Simulation summary

formula & symmetry & case & method & remark & result \\
\hline
RhSi & Pnma & nitrogen diffusing interstitially, at the highest saddle for diffusion along [010], N next to 2 Si & r2SCAN meta-GGA & rough, from a coarse k-mesh & relaxation volume 10.3 Å³ \\
decomposition of chemisorbed or physisorbed SiHCl$_3$ to surface-bound SiCl$_3$ and H on Ni/Si-terminated NiSi(111) & - & - & RPBE//rev-vdW-DF2 & the reactant is unbound in this method, so this means little & activation barrier from the adsorbed reactant 0.51 eV \\
isolated neutral Ar–Pb diatomic system & - & lowest electronic state found, relative to the separate atoms & scalar-relativistic MP2 & not checked against measurements; lacks spin-orbit coupling, which matters here & interaction energy (1.6 Å apart) 19.69 eV; interaction energy (1.8 Å apart) 9.500 eV; interaction energy (2 Å apart) 4.530 eV; interaction energy (2.2 Å apart) 2.094 eV; interaction energy (2.4 Å apart) 0.905 eV; interaction energy (2.6 Å apart) 0.339 eV \\
monoclinic HfO2 & P21/c & Ni on Hf's site & HSE06 hybrid DFT & this method missed its lab check on levels & zero phonon line (electron capture at charge -1) 4.27 eV; relaxation energy (electron capture at charge -1) 1.21 eV; mean phonon energy (electron capture at charge -1) 72 meV; lower bound on the Huang Rhys factor (electron capture at charge -1) 16.7; classical barrier to nonradiative capture (electron capture at charge -1) 1.94 eV; emission peak if radiative (electron capture at charge -1) 3.06 eV \\
cubic CeO$_2$ & - & boron-on-cerium substitution (B$_{\mathrm{Ce}}$) & r2SCAN meta-GGA & - & distance from the B atom to its nearest neighbour, O (charge +3) 1.44 Å; displacement of the B atom from the lattice site (charge +3) 1.01 Å; distance from the B atom to its nearest neighbour, O (charge -1) 1.37 Å; displacement of the B atom from the lattice site (charge -1) 1.37 Å \\
reaction Ta((CH3)3CN)(N(CH3)2)(NH)* → Ta((CH3)3CN)(HN(CH3)2)N* on N-terminated ε-TaN(10-11) & - & - & r2SCAN+rVV10//rev-vdW-DF2 & the same calculation in rev-vdW-DF2 missed its lab check & activation barrier from the adsorbed reactant 1.68 eV \\
zinc-blende InP & - & gold-on-indium substitution (Au$_{\mathrm{In}}$), neutral, 2 unpaired electrons, 1e20 defects/cm³ & PBEsol (partly with r2SCAN force constants) + T-matrix and Boltzmann transport & the same calculation in r2SCAN missed its lab check; leaves out scattering by the defect's spin or reorientation; from a small supercell, whose images affect the defect strongly; sensitive to a small gap between the defect's levels & lattice thermal conductivity at 300 K (with only the defect's mass change) 26.2 W/(m K); lattice thermal conductivity at 300 K (with only the defect's force-constant change) 15.7 W/(m K) \\
SiN(ads) on TaSi$_2$(10-12) with Si termination & - & - & rev-vdW-DF2 & this method missed its lab check & formation energy (against NH3(g), SiH4(g) and H2(g)) -1.16 eV \\
gaseous Mo(NH2)2 & - & name: diamidomolybdenum & ωB97M-V//ωB97X-D3(BJ) & - & Mo 5s share of the orbital emptied by vertical ionization 41 %; Mo 4d share of the orbital emptied by vertical ionization 38 %; N 2p share of the orbital emptied by vertical ionization 16 %; share of the orbital emptied by vertical ionization that lies outside the free atoms' occupied shells 6 %; root-mean-square radius of the orbital emptied by vertical ionization 1.7 Å \\
In-Zn-O in the amorphous phase (In:Zn at. ratio 2:1) & - & O atom (bonded to 3 In and 1 Zn; 3.80 Å from the defect) at interstitial H (charge -1; as H on metal; nearest metals In at 1.8 Å, In at 2.1 Å, In at 2.7 Å, Zn at 3.1 Å and Zn at 3.4 Å) & LAK on r2SCAN geometries & such values missed their lab check; a learned potential made the glass; usually not the lowest form at this charge & quadrupole coupling C_Q of ¹⁷O -3.67 MHz \\
non-crystalline InGaZnO$_4$ formed by cooling at 3 kelvin per picosecond & - & O atom (bonded to 2 In and 2 Zn at 1.91 to 2.56 Å), defect-free, quenched sample 2 & r2SCAN with semicore states & such values missed their lab check; a learned potential made the glass; the sign means little, as η is near 1 & quadrupole coupling C_Q of ¹⁷O 3.48 MHz \\
In-Ga-O in the amorphous phase (In:Ga at. ratio 3:1) & - & In atom (bonded to 6 O; to 5 O without the defect; 3.42 Å from the defect) at an O vacancy (charge 0; the missing O was bonded to 3 In and 1 Ga; nearest metals Ga at 1.5 Å, In at 1.8 Å, In at 2.4 Å, In at 3.3 Å and Ga at 3.3 Å) & r2SCAN meta-GGA & not checked against measurements; a learned potential made the glass; with the core hole its sign may differ & initial-state In 1s binding-energy shift (relative to its element's mean in the defect-free film) -0.16 eV; initial-state In 1s binding-energy shift (relative to the same atom without the defect) -0.12 eV \\
reaction GaFI(g) + e⁻ → GaF⁺(g) + I(g) + 2e⁻ & - & - & B2GP-PLYP-D3(BJ)//ωB97X-D3(BJ) & not checked against measurements & thermochemical threshold energy at 0 K 11.32 eV \\
amorphous Al$_2$O$_3$ with 7.2×10¹⁴ OH/cm² & - & reaction O-[C3H9Si]* + Hf(NMe2)4 → O-Hf(NMe2)3* + [C3H9Si]NMe2 (Hf(NMe2)4 = tetrakis(dimethylamido)hafnium) at a full inhibitor layer of (dimethylamino)trimethylsilane (bound by SiMe3(NMe2) + H* → SiC3H9* + C2H7N; 2.7 per nm²), less one molecule per cell,, 1.11 nm² cell, gas at 10 Pa & transition-state theory on HSE06-D3(BJ)//r2SCAN+rVV10 & not checked against measurements; one patch of a glass that a learned potential made; the slab has a lower form; with estimated vibrations & log10 of the net rate per site in s⁻¹, ignoring competing reactions (150 °C) -9.7; log10 of the net rate per site in s⁻¹, ignoring competing reactions (250 °C) -9.1; log10 of the net rate per site in s⁻¹, ignoring competing reactions (350 °C) -8.7 \\
gaseous W(OMe)3⁺ & - & singlet, cation of: trimethoxotungsten & ωB97X-D3(BJ) & - & zero-point energy 3.455 eV \\
pristine Re(0001) surface & - & etch step HBr(g) → Br (on 3 Re) + H (on 3 Re) (HBr breaking its H-Br bond), 1.05 nm² cell & r2SCAN+rVV10 & - & zero-point correction to the reaction energy (from the separated reactants to the product) 0.05 eV \\
amorphous SiO$_2$ with 4.1×10¹⁴ OH/cm² & - & reaction O-H* + Hf(NMe2)4 → O-Hf(NMe2)3* + HNMe2 (Hf(NMe2)4 = tetrakis(dimethylamido)hafnium) at a full inhibitor layer of 2,2,6,6-tetramethyl-3,5-heptanedione (enol) (bound by Hthd + OH* → C11H19O2* + H2O; 1.4 per nm²), less one molecule per cell,, 1.45 nm² cell & ωB97M-V//r2SCAN+rVV10 & not checked against measurements; one patch of a glass that a learned potential made; other bonds change too; the slab has a lower form & reaction energy (from the separated reactants to the adsorbed products) -3.90 eV; reaction energy (from the separated reactants to the separated products) -1.78 eV \\
Al & Fm-3m & Pd on Al's site & RPBE & the same calculation in PBEsol missed its lab check & isotropic principal value of the elastic dipole (positive if it expands the crystal) -2.4 eV \\
pristine Ru(0001) & - & reaction [C6H17N2Si]* + Ta(NMe2)5 → NMe2* + [C6H17N2Si]Ta(NMe2)4* (Ta(NMe2)5 = pentakis(dimethylamido)tantalum) at a full inhibitor layer of bis(dimethylamino)dimethylsilane (bound by SiMe2(NMe2)2 → SiC6H17N2* + ½ H2; 1.9 per nm²), 1.57 nm² cell, gas at 10 Pa & transition-state theory on r2SCAN+rVV10 & not checked against measurements; from a constrained structure, not a true saddle; with estimated vibrations & log10 of the prefactor of the reaction from the adsorbed state in s⁻¹ (250 °C) 9.0; log10 of the rate constant of the reaction from the adsorbed state in s⁻¹ (250 °C) -22.0 \\
fluorinated wurtzite ZnO(10-10) with 11.9 F/nm² & - & reaction Zn(acac)* + F* + Sn(acac)2(g) → Zn(acac)2* + SnF(acac)(g) at a top Zn atom (originally bonded to 4 F and 1 O), 1.34 nm² cell & rev-vdW-DF2//r2SCAN+rVV10 & not checked against measurements; crowded by its periodic images; the surface is metastable, as it has a lower form & reaction energy of the ligand's uptake -0.51 eV \\
isolated slab with 8 metal-atom layers built from bulk P21/c ZrO$_2$ in the (-101) orientation & - & at +3% biaxial strain, bare & HSE06 on r2SCAN+rVV10 geometries & not checked against measurements; the k-mesh can miss a band edge & electron affinity (from the bulk band edge, mean of both faces) 1.90 eV \\
gaseous SiMe(NCO) & - & name: (isocyanato)(methyl)silicon & ωB97M-V without VV10//ωB97X-D3(BJ) & not checked against measurements & mean static electronic polarizability 10.2 Å³ \\
elementary step NbBr$_5$* + SiI$_3$* → NbBr$_4$* + SiBrI$_3$* on Si-terminated NbSi$_2$(10-12) & - & - & r2SCAN+rVV10//rev-vdW-DF2 & the same calculation in rev-vdW-DF2 missed its lab check; further bonds break past the saddle & activation barrier from the separately adsorbed reactants 1.07 eV \\
HF$_2$⁻-mediated Si–N bond breaking in the Si(NH$_2$)$_3$-NHSiH$_3$ cluster model of silicon nitride in water & - & 3 further explicit waters, etchant at 1 mol/L, associative path & DLPNO-CCSD(T)/CBS//B3LYP-D4 plus ωB97M-V/SMD solvation & this method missed its lab check; the change with temperature is unreliable; probably overstates the barrier, as another protonated group would leave first; ωB97M-V's Si-N barriers are far below those from measured etch rates & log10 of the Eyring rate per bond in s⁻¹ (80 °C, 1 mol/L of etchant) 2.7 \\